DFT results

When an orthorhombic (Pca2_1) Hf0.5Zr0.5O2(001) ferroelectric capacitor with Ti-terminated TiN(111) electrodes at zero bias (8 cation planes thick, ordered alloy, rock-salt TiN strained to fit the film, single domain, polarization counted from cubic fluorite, with Ga in place of all the outermost cations and 1/2 O removed for each outermost cation at its top interface, polarized toward the top interface, planes counted from the interface that the polarization points away from) is calculated with r2SCAN+rVV10 (remark: not checked against measurements; an interface reacted), the layer-projected DOS at the Fermi energy, cation layer 7 is 0.014 per eV per cation and the layer-projected DOS at the Fermi energy, cation layer 8 is 0.095 per eV per cation.